DFT results

Compound  Space group  System  Method  Remark  Result
antimony  Pm-3m  r2SCAN structure  r²SCAN  without dispersion, so weakly bound layers or chains may lie too far apart; the lattice has imaginary phonons at 295 K in one or more functionals  resistivity–mean free path product, constant-λ approximation 7.24 ×10⁻¹⁶ Ω m²
CaZn<sub>2</sub> intermetallic  Imma  r2SCAN structure, axes a < b < c  r²SCAN  -  resistivity–mean free path product for transport along a, constant-λ approximation 14.0 ×10⁻¹⁶ Ω m²; resistivity–mean free path product for transport along b, constant-λ approximation 16.9 ×10⁻¹⁶ Ω m²; (ρ₀λ)_c, constant mean free path 14.8 ×10⁻¹⁶ Ω m²; ρ<sub>0λ</sub> from the directionally averaged conductivity in the constant-mean-free-path approximation 15.1 ×10⁻¹⁶ Ω m²